Simulation summary

[PBE+U] Fe1 Li1 O4 Ti1 (space group Imma): magnetic moment = 0.00 μB per atom; vs measured: Fe1 Li1 O4 Ti1 (spinel, Fd-3m): saturation moment per atom = 0.02 μB (quenched from 1000 °C)
[PBE+U] Mn6GaO8 (space group R-3m): magnetic moment = 1.79 μB per atom
[PBE] Co3 Rh3 Ti2 (space group P-4m2), +1.5% biaxial strain parallel to (001), zero out-of-plane strain: magnetic moment = 0.34 μB per atom
[r²SCAN] Cr2 Sb1 Te1 (space group P-6m2), (0001) in-plane biaxial strain of +1.2%: magnetic moment = 1.76 μB per atom
[r²SCAN] Co2 Cu1 Ni1 (space group Pmm2), -3.6% biaxial strain parallel to (001), zero out-of-plane strain: magnetic moment = 1.04 μB per atom
[PBE+U] GdPtGe3 (space group Cmmm): magnetic moment = 0.00 μB per atom
[WC] Cr2O3 (space group R-3c): magnetic moment = 1.20 μB per atom
[LDA] As1 Cl2 K1 Mo1 (space group P-6m2): magnetic moment = 0.24 μB per atom
[PBEsol] La4Mn3FeSi4 (space group Pmm2), -3% biaxial strain in the (001) plane: magnetic moment = 0.47 μB per atom
[PBEsol] CaCu5-type ThNi5, (0001) in-plane biaxial strain of -0.75%: magnetic moment = 0.16 μB per atom
[WC] Mn2 S1 Te1 (space group R-3m): magnetic moment = 0.00 μB per atom
[LDA] MnCl3 (manganese trichloride) (space group R-3): magnetic moment = 1.00 μB per atom
[LDA] Cs1 S1 Se1 Ti1 (space group Pmm2): magnetic moment = 0.21 μB per atom
[PBE] C2 Cr1 Mo1 (space group R-3m), (0001) in-plane biaxial strain of -1%: magnetic moment = 0.43 μB per atom
[PBE] Fe7 Ni1 (space group C2/m), (001) in-plane biaxial strain of -1%: magnetic moment = 2.02 μB per atom
[PBEsol] Cu1 Ni2 Rh1 (space group Cmmm) (remark: doubtful): magnetic moment = 0.12 μB per atom
[PBE] FeCo9 (space group P-6m2), +1.5% uniaxial strain along [1-100]: magnetic moment = 1.67 μB per atom
[PW91] FePtPdNi (space group Pmmm): magnetic moment = 1.16 μB per atom
[r²SCAN] AgCoRhF6 (space group P42nm): magnetic moment = 0.33 μB per atom
[PBE+U] Bi2 Fe1 O6 Ru1 (space group R3), uniaxial strain ε = +3.6% along [0001]: magnetic moment = 0.59 μB per atom
[PBEsol] B2 Fe1 Ni3 (space group Fmm2), (100) in-plane biaxial strain of +0.75%: magnetic moment = 0.38 μB per atom
[PBEsol] AlBi2FeO6 (space group C2/m): magnetic moment = 0.23 μB per atom
[LDA] Co2PBr (space group P3m1): magnetic moment = 0.33 μB per atom
[PBE] Fe3Si (triiron silicide) (space group Pm-3n): magnetic moment = 1.60 μB per atom; vs measured: Fe3Si (DO3, Fm-3m): saturation moment per atom = 1.2 μB (extrapolated to 0 K)